RPBE//rev-vdW-DF2 predicts that the dissociation of adsorbed CH3CH(CH3)OH into adsorbed CH3CH(CH3)O and H on the Ir(111) surface precovered with 1.9 MeCp ligands per nm² (1.61 nm² of surface per periodic cell) (remark: it binds differently on the clean surface; the clean surface's cell may differ in width) has a difference in gas-referenced transition-state energy between the covered and clean surfaces (covered − clean) of 0.30 eV. rev-vdW-DF2 gives HCOOH* dissociation into CHOH* + O* on the Mo(110) surface at an acac coverage of 2.3 nm⁻² (1.75 nm² cell, acac: acetylacetonate) (remark: this method missed its lab check on clean surfaces' barriers; the layer has a lower arrangement that the search missed; the clean surface's cell may differ in width) a difference in gas-referenced transition-state energy between the covered and clean surfaces (covered − clean) of 0.24 eV. RPBE//rev-vdW-DF2 gives the dissociation of adsorbed CH3CH2OH into adsorbed CH3CHOH and H on the Ru(0001) surface precovered with 1.9 MeCp ligands per nm² (1.59 nm² of surface per periodic cell) (remark: the clean surface's cell may differ in width) a difference in gas-referenced transition-state energy between the covered and clean surfaces (covered − clean) of 0.38 eV. RPBE//rev-vdW-DF2 gives H elimination from adsorbed Rh(hfac)(CO)2, Rh(hfac)(CO)2* → Rh(CF3C(O)CC(CF3)O)(CO)2* + H*, on Rh(211) at an O precoverage of 5.6 nm⁻² (1.78 nm² cell, hfac: hexafluoroacetylacetonate) (remark: it binds differently on the clean surface) a difference in gas-referenced transition-state energy between the covered and clean surfaces (covered − clean) of 2.08 eV. rev-vdW-DF2 predicts that the Si2Cl6* → 2SiCl3* step on Si-terminated CoSi2(111) + 16.1 Si/nm² (1.12 nm² of surface per periodic cell) (remark: this method missed its lab check on clean surfaces' barriers; a lower path, on which other bonds change too, may exist; only an estimate, as no saddle converged; the clean surface's value is doubtful) has a difference in gas-referenced transition-state energy between the covered and clean surfaces (covered − clean) of -0.18 eV. RPBE//rev-vdW-DF2 predicts that dissociation of adsorbed WF6 into WF5* and F* on Si-terminated WSi2(112) (tetragonal phase) bearing 4.8 CH3 per nm² (1.24 nm² of surface per periodic cell) (remark: the layer rearranges into a higher form than its reference, and a lower one may exist; DFT didn't follow the whole path; it binds differently on the clean surface; the clean surface's value is doubtful) has a difference in gas-referenced transition-state energy between the covered and clean surfaces (covered − clean) of 2.64 eV. optB88-vdW//rev-vdW-DF2 predicts that the reaction SiH3CH3* → SiH2CH3* + H* on Si-terminated Mo3Si(110) precovered with 7.4 Br per nm² (1.35 nm² cell) (remark: the same calculation in rev-vdW-DF2 missed its lab check on clean surfaces' barriers; the layer rearranges into a higher form than its reference, and a lower one may exist; it binds differently on the clean surface) has a difference in gas-referenced transition-state energy between the covered and clean surfaces (covered − clean) of 1.74 eV.